Computed values

We ran DFT (r2SCAN) on the (112) Zr4GeP surface [P4/mcc, tetragonal] (outermost layer Zr, subsurface Zr2GeP) and found that its work function is 3.41 eV. When the (10-11) surface of ZrTiN2 [R-3m] (ending in Zr over N) is calculated with DFT (r2SCAN), the work function is 3.45 eV.